{"compound": "CoPS", "space_group": "Pbca", "method": "r2SCAN shifted to the HSE06 gap", "calculated onset energy in excess of the band gap E_g [eV]": 0.30, "direct absorption onset at α = 10 μm⁻¹ [eV]": 2.46, "direct optical absorption coefficient α at λ = 589 nm [per μm]": 0.00, "ideal solar conversion efficiency of a 0.5 micron thick PV cell without phonon-assisted absorption [%]": 15.5}
{"compound": "MnAmTeO6", "space_group": "C2/c", "method": "r2SCAN+U shifted to the HSE06 gap", "calculated onset energy in excess of the band gap E_g [eV]": 0.02, "direct absorption onset at α = 10 μm⁻¹ [eV]": 2.61, "direct optical absorption coefficient α at λ = 589 nm [per μm]": 0.00, "ideal solar conversion efficiency of a 0.5 micron thick PV cell without phonon-assisted absorption [%]": 12.0}
{"compound": "CrO6PbTc", "space_group": "P312", "method": "r2SCAN shifted to the HSE06 gap", "calculated onset energy in excess of the band gap E_g [eV]": 0.27, "direct absorption onset at α = 10 μm⁻¹ [eV]": 1.12, "ideal solar conversion efficiency of a 0.5 micron thick PV cell without phonon-assisted absorption [%]": 13.1}
{"compound": "NiSn3(PO4)4", "space_group": "Pm", "method": "r2SCAN+U shifted to the HSE06 gap", "calculated onset energy in excess of the band gap E_g [eV]": 0.80, "direct absorption onset at α = 10 μm⁻¹ [eV]": 3.11, "direct optical absorption coefficient α at λ = 589 nm [per μm]": 0.00, "ideal solar conversion efficiency of a 0.5 micron thick PV cell without phonon-assisted absorption [%]": 5.5}